r2SCAN+rVV10 gives tantalum titanium phosphide (TaTiP2) [P4/mmm] an average DOS within approximately ±0.4 eV of the Fermi level of 0.579 states/eV per atom.
DFT-PBEsol predicts that Mo at the Fe position in intermetallic Ni3Fe [I4/mmm] (site fraction 1/8) (remark: doubtful) has an average DOS within approximately ±0.4 eV of the Fermi level of 1.024 states/eV per atom, a net spin magnetization integrated over the cell of 30.11 Bohr magnetons and a maximum local spin moment of 2.789 Bohr magnetons.